Calculated properties

- reaction ScBr* + H* → Sc* + HBr* on Sc/Si-terminated ScSi(010) (axes c < a < b): harmonic transition-state theory on optB88-vdW//rev-vdW-DF2 (remark: the same calculation in rev-vdW-DF2 missed its lab check on barriers; the path's real top is probably higher; only an estimate, as no saddle converged) log10 of the reverse reaction rate per site in s⁻¹ at unit coverages and 300 °C 13.1
- the reaction Co(tmeda)Cl2* + SiCl3* → Co(tmeda)Cl* + SiCl4* on Co/Si-terminated CoSi2(110), tmeda: tetramethylethylenediamine: harmonic transition-state theory on RPBE//rev-vdW-DF2 (remark: only an estimate, as no saddle converged; further bonds break past the saddle) log10 of the reverse reaction rate per site in s⁻¹ at unit coverages and 300 °C 8.9
- CH* → C* + H* on Al/Co-terminated CoAl(110): harmonic transition-state theory on r2SCAN+rVV10//rev-vdW-DF2 (remark: the same calculation in rev-vdW-DF2 missed its lab check on barriers; the slab's lower magnetic state isn't used) log10 of the reverse reaction rate per site in s⁻¹ at unit coverages and 300 °C 3.5
- surface reaction SiCl₄* → SiCl₃* + Cl* on nickel-terminated δ-Ni₂Si(100) (axes b < a < c) precovered with 13.4 silicon atoms/nm², lateral cell area: 1.05 nm²: harmonic transition-state theory on rev-vdW-DF2 (remark: this method missed its lab check on clean surfaces' barriers; the surface itself rearranges; the saddle is mainly another motion than the bond's breaking) log10 of the reverse reaction rate per site in s⁻¹ at unit coverages and 300 °C -5.4
- the reaction Ti(N(CH3)2)3(NH2)(Cp)* → Ti(N(CH3)2)3(Cp)* + NH2* on N/Ti-terminated TiN(100): harmonic transition-state theory on rev-vdW-DF2 (remark: this method missed its lab check on barriers) log10 of the reverse reaction rate per site in s⁻¹ at unit coverages and 300 °C 12.3
- decomposition of Si₃H₈* to SiH₃SiH₂SiH₂* + H* on Co/Si-terminated CoSi(100) preloaded with 1.9 (EtCp)/nm², lateral cell area: 1.56 nm²: harmonic transition-state theory on r2SCAN+rVV10//rev-vdW-DF2 (remark: the same calculation in rev-vdW-DF2 missed its lab check on clean surfaces' barriers; the barrier may be too low, as DFT didn't follow the whole path; the slab's lower magnetic state isn't used) log10 of the reverse reaction rate per site in s⁻¹ at unit coverages and 300 °C 2.8, log10(sr) at 300 °C, with sr the reactive sticking coefficient without blocking by the layer 0.0
- reaction Ti(CH3)2Cp2* → Ti(cyclo[CCHCHCHCH])(CH3)2(Cp)* + H* on Si/Ti-terminated C54-TiSi2(131) (axes a < b < c): harmonic transition-state theory on r2SCAN+rVV10//rev-vdW-DF2 (remark: the same calculation in rev-vdW-DF2 missed its lab check on barriers; an adsorbate's ring lies on the surface, and has nearly left its metal) log10 of the reverse reaction rate per site in s⁻¹ at unit coverages and 300 °C 6.1
- the reaction Al(CH3CH(CH2)CH3)2* + RuF5* → Al(CH3CH(CH2)CH3)2F* + RuF4* on Al/Ru-terminated RuAl(110): harmonic transition-state theory on rev-vdW-DF2 (remark: this method missed its lab check on barriers) log10 of the reverse reaction rate per site in s⁻¹ at unit coverages and 300 °C -3.2
- SiH₂I₂* dissociation to SiHI₂* + H* on the (112) face of Si-terminated tetragonal MoSi₂ carrying 1.8 C₆H₆ per nm², lateral cell area: 1.65 nm²: harmonic transition-state theory on r2SCAN+rVV10//rev-vdW-DF2 (remark: the same calculation in rev-vdW-DF2 missed its lab check on clean surfaces' barriers; an adsorbed state may be short-lived) log10 of the reverse reaction rate per site in s⁻¹ at unit coverages and 300 °C 1.5
- Ir(COD)(Cp)(ads) + O(ads) → Ir(cyclo[CH₂CH₂CHCHCH₂CHCHCH])(Cp)(ads) + OH(ads) on Ir(100), cod: 1,5-cyclooctadiene: harmonic transition-state theory on optB88-vdW//rev-vdW-DF2 (remark: the same calculation in rev-vdW-DF2 missed its lab check on barriers; an adsorbate's ring lies on the surface, and has nearly left its metal) log10 of the reverse reaction rate per site in s⁻¹ at unit coverages and 300 °C -25.3
- the reaction Pt(cyclo[CH2CH2CHCHCH2CHCHCH])(CH3)2* → Pt(CH3)2* + cyclo[CH2CH2CHCHCH2CHCHCH]* on Pt(111): harmonic transition-state theory on optB88-vdW//rev-vdW-DF2 (remark: the same calculation in rev-vdW-DF2 missed its lab check on barriers) log10 of the reverse reaction rate per site in s⁻¹ at unit coverages and 300 °C 5.0
- EtCp–SiH₃ bond breaking, cyclo[C(CH₂CH₃)(SiH₃)CHCHCHCH]* → (EtCp)* + SiH₃*, on Ni/Si-terminated NiSi (010) (lattice parameters b < a < c): harmonic transition-state theory on optB88-vdW//rev-vdW-DF2 (remark: the same calculation in rev-vdW-DF2 missed its lab check on barriers; a pose with a barely broken bond is lower) log10 of the reverse reaction rate per site in s⁻¹ at unit coverages and 300 °C -0.5